DFT results

DFT (r2SCAN) run on MnRh5Cu2 [I4/mmm] finished: net magnetic moment μ = 0.33 μB per atom
DFT (r2SCAN) run on Sr2Ru3O8 [C2/m] finished: net magnetic moment μ = 0.46 μB per atom
DFT-PBEsol run on Mn2IrO4 [Cmmm] finished: net magnetic moment μ = 1.26 μB per atom
hybrid DFT (HSE06) run on Co3Pt4Ni [I4/mmm] (remark: doubtful: the run may have ended in a false, metastable or unconverged electronic or spin state) finished: net magnetic moment μ = 1.14 μB per atom